Simulation summary

According to ωB97M-V//ωB97X-D3(BJ), the gas-phase dissociation SnMe3(Me-amd)⁻ (rearranged) → SnMe2(Me-amd) + CH3⁻ (Me-amd: N,N'-dimethylacetamidinato) (remark: not checked against measurements; the ion is at best metastable) has a dissociation energy at 0 K of 2.44 eV. According to transition-state theory on r2SCAN+rVV10 with PBEsol's prefactor, a single Ir adatom at an Ni-substituted A-type step of Ir(111), with every second edge atom replaced by Ni (remark: this method missed its lab check on barriers; the adatom is metastable, as it's lower once it enters or rearranges the surface; the slab's magnetism may be an artefact; the added element's arrangement is assumed; the prefactor is assumed, and may be tenfold off; only a scale, as the barrier is under 3 kT) has a rate per path of descending the step by exchange (25 °C) of 9.1e+11 s⁻¹, a rate per path of descending the step by exchange (100 °C) of 1.2e+12 s⁻¹, a rate per path of descending the step by exchange (250 °C) of 1.5e+12 s⁻¹ and a rate per path of descending the step by exchange (400 °C) of 1.8e+12 s⁻¹. According to PBE0-D3(BJ)//ωB97X-D3(BJ), the gas-phase electron-impact dissociative ionization e + C₂F₃ → C₂F₂⁺ + F + 2e (parent molecule: trifluorovinyl radical) (remark: not checked against measurements) has a thermochemical threshold energy at 0 K of 14.14 eV. According to B3LYP-D4/C-PCM, the first transition state in the wet etching of SnO₂ by F⁻(aq), modeled as Sn-O bond breaking in the Sn(OH)₃-OSn(OH)₃ cluster (2 further explicit waters, etchant at 1 mol/L, a path on which the metal first binds the new group; at this point: Sn-F forms and H transfer) has a Sn-O distance (bond to the leaving group) of 2.159 Å, a magnitude of the imaginary frequency of 59 cm-1, a Sn-F distance (forming bond) of 3.124 Å and an angle between the forming bond and the bond to the leaving group of 78 degrees. According to DFT-r2SCAN, Mn_Hf in hafnium nitride (HfN) in #225 has a Bader charge of Mn of 1.24 e, a magnetic moment of Mn of 4.08 μB, a relaxation volume of -1.2 Å³ and a shortest Mn-N distance of 2.29 Å. According to DFT-HSE06, V_In in c-indium oxide (on the In site with 6 O neighbours at a mean 2.19 Å, net spin 2 μB at charge +1 and 1 μB at charge 0) (remark: the same atoms are lower as another defect; such values missed their lab check) has an emission width at 0 K (electron capture at charge +1) of 0.48 eV. According to r2SCAN+rVV10, 3-hexyne adsorbed on Mo(110), with half a layer of O in threefold hollows (2×1) (coverage 0.89 per nm², intact) (remark: a bond of the surface opens) has a shortest bond from adsorbate C to surface Mo of 2.17 Å and a largest change in C-C bond length on adsorption of 0.209 Å. According to r2SCAN with half a core hole, an O atom (neighbours Zn at 1.92 Å (which has 4 O), Ga at 1.95 Å (5 O), In at 2.19 Å (5 O), In at 2.22 Å (6 O)) in a-In–Ga–Zn–O with cation ratio In:Ga:Zn = 1:2:1 (defect-free, quenched sample 3, 1 eV broadening, energy scale calibrated to ZnO's measured peak) (remark: not checked against measurements; a learned potential made the glass) has a peak cross-section of the O K-edge absorption (1st of 3 peaks) of 1.04 Mb, a peak cross-section of the O K-edge absorption (2nd of 3 peaks) of 0.57 Mb and a peak cross-section of the O K-edge absorption (3rd of 3 peaks) of 1.13 Mb. At the DFT-HSE06 level, an O vacancy holding one H (charge 0; as H on metal; the missing O was bonded to 3 Ga; nearest metals Ga at 1.8 Å, Ga at 1.8 Å, Ga at 1.9 Å, Ga at 3.1 Å and Ga at 3.7 Å) in amorphous Ga₂O₃ (a-Ga₂O₃) (remark: not checked against measurements; a learned potential made the glass) shows an energy relative to the mean of the two neighbouring charge states (positive if this form is never stable) of 1.84 eV. According to scalar-relativistic r2SCAN, an isolated pair of neutral P and Cl atoms (lowest electronic state found, spin-unrestricted) has a net number of unpaired spins (0.9 Å apart) of 2, a net number of unpaired spins (1 Å apart) of 2, a net number of unpaired spins (1.1 Å apart) of 2, a net number of unpaired spins (1.2 Å apart) of 2, a net number of unpaired spins (1.3 Å apart) of 2 and a net number of unpaired spins (1.4 Å apart) of 2. At the r2SCAN+rVV10 level, Nb lattice-matched in-plane to an Al(100) substrate (1 monolayer) shows a work function of 5.16 eV, a shortest distance from the first layer to substrate Al of 2.79 Å, a magnitude of the top layer's Hirshfeld spin moment per atom of 0.00 μB and a top layer's d-band centre relative to the Fermi level of 0.71 eV. At the DFT-r2SCAN level, a Ga dangling bond (backed by three N) with added H near the interface of SiO2 on the polar faces of Al0.25Ga0.75N (0.5 Å into the Al0.25Ga0.75N from interface 1, the metal face, (0001), of Al0.25Ga0.75N against SiO2) (remark: one site in one model; a lower structure may be missing; the passivant doesn't stay bonded at the defect; the defect moves or rebonds away from this site; not checked against measurements) shows a binding energy (positive if bound) relative to a free H atom (Fermi level at the VBM of Al0.25Ga0.75N) of 3.59 eV. According to scalar-relativistic PBE0, a free pair of neutral selenium and iodine atoms (lowest electronic state found, relative to the separate atoms) (remark: not checked against measurements) has an interaction energy (0.3 Å apart) of 10592.5 eV, an interaction energy (0.35 Å apart) of 7208.8 eV, an interaction energy (0.4 Å apart) of 5041.0 eV, an interaction energy (0.45 Å apart) of 3552.2 eV, an interaction energy (0.5 Å apart) of 2585.8 eV and an interaction energy (0.6 Å apart) of 1476.3 eV. According to HISS, the N_O defect in a-In-Ga-Zn-O with a cation ratio of In:Ga:Zn = 3:1:1 (at an O site originally bonded to Ga at 2.00 Å, In at 2.19 Å, In at 2.32 Å, In at 2.34 Å) (remark: a learned potential made the glass; not checked against measurements, and a related check on crystals missed; one site in one model) has a transition level below conduction band (+1/-1) of 1.13 eV and a transition level above valence band (+1/-1) of 2.17 eV. According to HSE06 ΔSCF on r2SCAN+rVV10 geometries, a surface N atom (bonded to 2 H, and to Mo of the adsorbate; donating 2 H bonds to N; 1.0 Å above the adsorbate-free surface's top heavy atom) beside reacted MoF6 (split into F5H2MoN (with NH2 from the slab, with no bond to the surface) and F (on Si)) on NH₂- and NH-covered beta-phase Si₃N₄(0001) (6.0 and 6.0 per nm², respectively) (coverage 0.67 per nm²) (remark: its lab check passed, but had no case like this; other products may be lower; less sure, as electrons probably drifted into a level that the hole pulls down) has a core-level N 1s binding energy (from the vacuum level of the adsorbate-free surface, calibrated to one measured line) of 402.23 eV and a core-level N 1s binding-energy shift (relative to the substrate's own line) of 1.80 eV. At the transition-state theory on optB88-vdW//r2SCAN+rVV10 level, the reaction [C6H5N]H* + Ru(EtCp)2 → [C6H5N]Ru(EtCp)* + EtCpH (Ru(EtCp)2 = bis(ethylcyclopentadienyl)ruthenium) at a full inhibitor layer of aniline (bound by aniline → C6H6N* + ½ H2; 3.4 per nm²) on bare WC(0001), ending in W (0.88 nm² cell, gas at 10 Pa) (remark: not checked against measurements; crowded by its periodic images; with estimated vibrations) shows a log10 of the rate constant of the reaction from the adsorbed state in s⁻¹ (250 °C) of -2.5. At the transition-state theory on r2SCAN+rVV10 level, the reaction MoO2Cl* + H2 → MoHOCl(OH)* on amorphous TiO₂ with 4.1 OH per nm², carrying the product of O-H* + MoO₂Cl₂ → O-MoO₂Cl* + HCl (1.46 nm² cell, gas at 10 Pa) (remark: not checked against measurements; one patch of a glass that a learned potential made; the precursor's own reaction is doubtful; the product can fall back, so it assumes a further step that takes 1 s; with estimated vibrations) shows a log10 of the net rate per site in s⁻¹, ignoring competing reactions (150 °C) of -15.5, a log10 of the net rate per site in s⁻¹, ignoring competing reactions (250 °C) of -13.3, a log10 of the net rate per site in s⁻¹, ignoring competing reactions (350 °C) of -13.1 and a log10 of the net rate per site in s⁻¹, ignoring competing reactions (450 °C) of -13.0. At the transition-state theory on r2SCAN+rVV10 level, the reaction triazole → C2H2N3* + H* (by N-H scission; triazole = 1,2,4-triazole) on bare copper(111) (0.88 nm² cell, gas at 10 Pa) (remark: this method missed its lab check on sticking probabilities; assumes that the H is carried off) shows a log10 of the net rate per site in s⁻¹, ignoring competing reactions (150 °C) of 1.7, a log10 of the net rate per site in s⁻¹, ignoring competing reactions (250 °C) of 1.5, a log10 of the net rate per site in s⁻¹, ignoring competing reactions (350 °C) of 1.4 and a log10 of the net rate per site in s⁻¹, ignoring competing reactions (450 °C) of 1.4. According to transition-state theory on rev-vdW-DF2//r2SCAN+rVV10, 1-hexene adsorbed on methylated amorphous SiO₂ with 2.8 Si-CH₃/nm² and 1.4 OH/nm² (model of SiOCH) (1.45 nm² cell, gas at 10 Pa) (remark: not checked against measurements; one patch of a glass that a learned potential made; the slab may have a lower form) has a log10 of the equilibrium fractional coverage by the intact molecule, ignoring reactions (250 °C) of -7.6. According to r2SCAN+rVV10, the etch step (*Si)(*SiH)2SiF + F2(g) → (*SiH)2SiF2 + *SiF (F2 breaking the Si-Si back bond) on slab of Si(110) whose top-layer atoms are each capped with one H (1.25 nm² cell) (remark: not checked against measurements) has a reaction energy (from the separated reactants to the product) of -7.60 eV. According to RPBE, off-center B on Ru's site in RuAl in Pm-3m (remark: not checked against measurements) has a formation energy relative to that of B's most stable site (extreme Ru-rich limit, where a native defect costs no energy) of 2.21 eV, a formation energy relative to that of B's most stable site (extreme Al-rich limit, where a native defect costs no energy) of 0.86 eV and a formation energy relative to that of B's most stable site (chemical potentials midway between their two extremes) of 1.38 eV. According to DFT-r2SCAN, a Ga atom (with a share of the trapped electrons; neighbours O at 1.88, 1.92 and 2.00 Å; nearest metal Ga at 2.41 Å; 2.68 Å from the defect) at interstitial H (charge -1; as a hydroxyl; nearest metals Ga at 2.4 Å, Ga at 2.5 Å, Zn at 2.5 Å, Ga at 2.7 Å and Ga at 2.9 Å) in amorphous oxide of Ga and Zn in the atomic ratio 1:1 (remark: such values missed their lab check; a learned potential made the glass; metals trap two of the electrons, and in HSE06 such forms are almost never as stable as charge +1; includes a lasting rearrangement of the glass) has a quadrupole coupling C_Q of ⁷¹Ga of -26.1 MHz and a field-gradient asymmetry η of 0.67. According to HISS, substitutional Cl at the O site in amorphous InGaZnO₄ quenched at 3 K/ps (at an O site originally bonded to Zn at 1.99 Å, In at 2.03 Å, In at 2.05 Å) (remark: a learned potential made the glass; not checked against measurements; one site in one model; includes a lasting rearrangement of the glass) has a transition level below conduction band (+1/-1) of -0.49 eV. According to PBEsol with spin–orbit coupling + Landauer transport, the Ta-terminated rock-salt TaN(111) / bcc Mo(110) junction (listed from the bottom up, matched at 5:6 surface cells, strained by up to 0.7%, each crystal's close-packed rows turned from the last one's by 19°) (remark: the same calculation in r2SCAN missed its lab check on sharp joins of pure metals; an idealized interface) has a specific resistance of 1.40 fΩ m², a mean electron reflection probability (incident from the lower TaN) of 70.3 %, a mean electron reflection probability (incident from the upper Mo) of 60.8 % and a Landauer conductance per area of 0.4677 ×10¹⁵ S/m².